First-principles data

gaseous Cu(CO), name: carbonylcopper by binary-encounter-Bethe (BEB) theory on Hartree-Fock orbitals with an ωB97M-V threshold (remark: not checked against measurements; Hartree-Fock's electronic state may differ from DFT's) → Maxwellian electron-impact ionization rate coefficient at T_e = 2 eV 9e-16 m³/s, Maxwellian electron-impact ionization rate coefficient at T_e = 3 eV 3.7e-15 m³/s, Maxwellian electron-impact ionization rate coefficient at T_e = 5 eV 1.4e-14 m³/s, Maxwellian electron-impact ionization rate coefficient at T_e = 10 eV 4.9e-14 m³/s
a-Si₃N₄ with 4.3 NH₂/nm² and 4.3 NH/nm², reaction N-H* + PH2(tBu) → N-PH(tBu)* + H2 (PH2(tBu) = (tert-butyl)phosphine), 1.16 nm² surface unit cell by optB88-vdW//r²SCAN+rVV10 (remark: r2SCAN+rVV10 missed its lab check on barriers; its edge-sharing tetrahedra may be unusually reactive; one patch of a glass that a learned potential made; the slab has a lower form) → activation energy E_a referenced to the adsorbed state 2.27 eV, ΔE‡ relative to the separated reactants 1.64 eV
Si₀.₅Ge₀.₅(100)(2×1) with one H on each dimer atom and 3.3 HCl per nm² adsorbed onto it, removal of one surface atom as SiCl4(g), surface unit cell of 1.23 nm² by r²SCAN+rVV10 (remark: not checked against measurements; a rebuilt layer, which a real surface needn't reach; an upper bound; one random arrangement of the alloy) → energy cost of removal at the easiest site found, with any ligands abstracted from the surface 0.52 eV
4H-SiC, S dopant on a C site, 4H structure, h site of the C sublattice, defect charge +2, 1 × 10^20 defects per cm³, scattering by free carriers omitted by HSE06 (partly with r²SCAN force constants) + T-matrix and Boltzmann transport (remark: the same calculation in r2SCAN missed its lab check on dopants that give free carriers; the defect's scattering is probably a little low) → average phonon-defect scattering rate at 2 THz 0.071 ns⁻¹, average phonon-defect scattering rate at 3 THz 0.40 ns⁻¹, average phonon-defect scattering rate at 4 THz 1.6 ns⁻¹, average phonon-defect scattering rate at 6 THz 23 ns⁻¹, average phonon-defect scattering rate at 8 THz 140 ns⁻¹, average phonon-defect scattering rate at 12 THz 63 ns⁻¹
one aluminum atom incorporated on the silicon sublattice in the outermost plane of the silicon-terminated (101̄2) face of NbSi₂ by RPBE on rescaled rev-vdW-DF2 geometries (remark: the same calculation in rev-vdW-DF2 missed its lab check on pure metals) → ΔE_sub (Al from Al(s), Si to Si(s)) 0.64 eV, seg. energy (ref. like site at depth 4.1 Å, negative favors this site) 0.29 eV
gaseous LiH, name: lithium hydride by ωB97M-V//ωB97X-D3(BJ) → energy change on geometry relaxation after vertical ionization of the neutral (cation breaks into loosely associated fragments) -0.38 eV
decomposition SiI₃CH₃* → SiI₂CH₃* + I* over Si-terminated PtSi(011), indexed with b < a < c by rev-vdW-DF2 → d_TS(Si-I), breaking bond 2.67 Å, magnitude of the imaginary vibrational wavenumber at the saddle point, slab kept rigid 52 cm⁻¹, q_Bader(ads) at the TS -0.11 e, ΔZPE‡ (forward) -0.04 eV
monoclinic HfO2 (P21/c), B on Hf's site, net spin 1 μB at charge 0 and 0 μB at charge -1 by HSE06 + one-dimensional multiphonon theory (remark: it has rearranged away from the named sites; the host also self-traps holes; from an extrapolated curve; near or past the s-wave limit, so it only shows fast capture; such values missed their lab check badly, and real capture can be far faster) → direct multiphonon hole capture cross-section at 300 K, charge state -1 1.2e-13 cm², direct multiphonon hole capture cross-section at 150 K, charge state -1 2.5e-13 cm², direct multiphonon hole capture cross-section at 450 K, charge state -1 8.1e-14 cm², hole trapping coefficient at 300 K via direct multiphonon emission, trap charge state -1 prior to capture 8.2e-07 cm³/s, E_a(σ_p) near 300 K, q = -1 before capture -0.03 eV
In-Ga-Zn oxide (amorphous, 1:1:2 metal atomic ratio), Zn atom (bonded to 4 O at 1.97 to 2.08 Å), quenched, defect-free, sample ID 4 by LAK on r²SCAN geometries (remark: such values missed their lab check; a learned potential made the glass) → C_Q(⁶⁷Zn) -18.7 MHz
BCl(ads) on Cu(111) by rev-vdW-DF2 (remark: this method missed its lab check) → formation energy relative to BH₃(g), HCl(g) and H₂(g) -1.28 eV
isolated neutral Rb–Rb diatomic system, ΔE = E_pair − ΣE_atom, lowest electronic state identified by scalar-relativistic MP2 (remark: not checked against measurements) → E_int at R = 1.3 Å 72.98 eV, E_int at R = 1.4 Å 52.44 eV, E_int at R = 1.5 Å 38.04 eV, E_int at R = 1.6 Å 27.77 eV, E_int at R = 1.8 Å 14.89 eV, E_int at R = 2 Å 7.982 eV
reaction MoF6(g) + 7 SiHCl3(g) → MoSi2(s) + 7/2 SiCl4(g) + 3/2 SiF4(g) + 7 HCl(g) by rev-vdW-DF2 (remark: this method missed its lab check, putting depositions too far uphill) → electronic energy change of the reaction, ΔE -2.22 eV, reaction free energy at 200 °C with each gas at 1 bar -4.34 eV, reaction free energy at 300 °C with each gas at 1 bar -4.76 eV, reaction free energy at 400 °C with each gas at 1 bar -5.18 eV
gaseous MoO2(OMe)2, name: dimethoxodioxomolybdenum by PBE0-D3(BJ)//ωB97X-D3(BJ) (remark: not checked against measurements) → vertical ionization energy 10.52 eV, adiabatic ionisation energy 10.03 eV, EA_vert 0.11 eV, EA (adiabatic) 1.31 eV, VDE (anion) 2.25 eV
diamond cubic Si (Fd3̄m, cubic), In-O pair (In_Si–Oᵢ), charge +1, atom: O with 2 Si at 1.64 to 1.68 Å, part of the defect by HSE06 ΔSCF on r²SCAN geometries (remark: such values missed their lab check; one k-point can split like atoms by about 0.3 eV) → O 1s core-level binding energy shift relative to interstitial O in charge state 0 0.91 eV
interstitial Te inside the layer in free-standing monolayer 2H-WTe2 by r²SCAN+rVV10 + spin-orbit coupling (remark: such values missed their lab check) → transition level ε(2+/+) measured from the VBM -0.50 eV, transition level ε(2+/+) measured down from the CBM 1.36 eV, CTL (+2/+1) w.r.t. vacuum -5.09 eV
BAs (F4̄3m, cubic), Si_B at the (111) CTB, rotational twin, defect charge q = +1 by r²SCAN (VASP) (remark: not checked against measurements; uncertain by about 0.005 eV from the potential step across the fault) → dopant segregation energy at the site closest to the fault plane, taken from the side of the polar fault with the lower dopant energy, negative values meaning segregation is favored -0.059 eV
gaseous SiMe3(CH2Ph), name: (benzyl)trimethylsilane by ωB97X-D3(BJ) → distance from the Si centre to the nearest ligand C atom 1.872 Å, largest Si–C separation between centre and ligand 1.890 Å, smallest C–Si–C valence angle 108 degrees, max. bond angle C-Si-C 110 degrees
W(110) at a terrace loading of 5.3 Cl/nm², etch step *WCl5 + *Cl → WCl6(g) (the W is an adatom, and takes Cl from the terrace), surface unit cell of 1.13 nm² by RPBE//r²SCAN+rVV10 (remark: not checked against measurements; a higher saddle may lie on the way) → forward activation energy, relative to the initial state (IS) 2.33 eV, reverse barrier from the adsorbed products 0.13 eV, largest cumulative energy rise from any state to a later one on the reaction and desorption pathway 2.80 eV
antipolar orthorhombic Pbca Hf₀.₇₅Zr₀.₂₅O₂ with 1.56% uncompensated O vacancies on the O sites, unstressed, disorder represented by a single Hf₂₄Zr₈O₆₃ quasirandom cell by HSE06 on r²SCAN+rVV10 geometries (remark: not checked against measurements) → energy referenced to the polar Pca21 structure -12.6 meV per formula unit
Ru₂Al₃ (I4/mmm, tetragonal), Cu dopant on a Ru site by r²SCAN → Ω_rel (supercell size: 245 sites) -0.1 Å^3, d_min(defect–Al) 2.58 Å, off-center displacement of the Cu defect atom 0.07 Å
substitutional As at a top-layer Ni site of the Ni-terminated δ-Ni₂Si(100) surface, b < a < c setting by rev-vdW-DF2 (remark: metastable, as the impurity lies lower away from the site) → As height above the topmost atoms of the clean surface 0.28 Å, As offset from the lattice site 0.30 Å, shortest As–Ni distance 2.56 Å, shortest As–Si distance 2.58 Å, Bader charge of the arsenic atom -0.13 e, largest atomic displacement in the host lattice 0.41 Å
indium gallium oxide (amorphous, 1 In per 2 Ga), O atom (bonded to 3 Ga; 3.00 Å from the defect) at an O vacancy holding one H (charge +1; as H on metal; the missing O was bonded to 1 In and 2 Ga; nearest metals Ga at 1.9 Å, Ga at 2.0 Å, In at 2.3 Å, In at 3.3 Å and Ga at 3.5 Å) by r²SCAN (remark: not checked against measurements; a learned potential made the glass; without the cell's charged background, about 0.2 eV higher per unit of positive charge; with the core hole its sign may differ) → O 1s BE shift (initial state only) vs. mean O BE of the defect-free film 1.05 eV, initial-state contribution to the O 1s binding energy shift, referenced to the same atom with no defect present 0.42 eV
loss of F⁻ from SiF₂(NH₂) on gas-phase electron attachment to leave neutral SiF(NH₂) by CCSD(T)//ωB97X-D3(BJ) (remark: not checked against measurements) → thermochemical reaction threshold ΔE(0 K) 1.18 eV
gas-phase fragmentation of the TaO anion to O⁻ and neutral Ta by ωB97M-V//ωB97X-D3(BJ) (remark: not checked against measurements; unsure, as CCSD(T) disagrees; includes a large, rough spin-orbit shift; an atom's spin-orbit lowering may be too small) → ΔE of dissociation at 0 K 7.00 eV